Computed values

r2SCAN gives an O atom (bonded to 2 Ga and 1 Zn; to 1 In, 2 Ga and 1 Zn without the defect; 3.57 Å from the defect) at an O vacancy (charge 0; the missing O was bonded to 3 In and 1 Zn; nearest metals In at 1.4 Å, In at 2.0 Å, In at 2.7 Å, Zn at 2.7 Å and Ga at 3.1 Å) in a-InGaZnO4 obtained at a quenching rate of 3 K ps⁻¹ (remark: such values missed their lab check; a learned potential made the glass; it may ionize in a larger cell) a C_Q (e²qQ/h) of ¹⁷O of 4.22 MHz and a quadrupolar asymmetry of 0.38.